Q: What does ωB97X-D3(BJ) give for the encounter complex of WO2Cl2 and GeH2 preceding the gas-phase insertion that yields WO2(GeH2Cl)Cl (S = 0)?
A: The tungsten–chlorine distance for the bond that the reaction cleaves is 2.30 Å, the tungsten-chlorine bond order from Mayer analysis for the bond that the reaction breaks is 1.07, the d(W–Ge) for the bond formed by the reaction is 2.91 Å, the Mayer bond order of the W–Ge bond formed in the reaction is 0.27, the d(Ge–Cl) for the bond formed by the reaction is 4.18 Å and the Mayer bond order of the Ge–Cl bond formed in the reaction is 0.00.

Task: estimate the ωB97X-D3(BJ) result for the transition state of the gas-phase protolysis WO2Cl2 + CH3C(O)OH → WO2(CH3C(O)O)Cl + HCl (singlet pathway).
Answer: breaking W–Cl bond length 2.94 Å, Mayer bond order (MBO) of the W–Cl bond being broken 0.26, breaking H–O bond length 1.80 Å, Mayer bond order (MBO) of the H–O bond being broken 0.07, r(W–O) for the bond being formed 1.95 Å and BO_Mayer(W–O) of the forming bond 0.83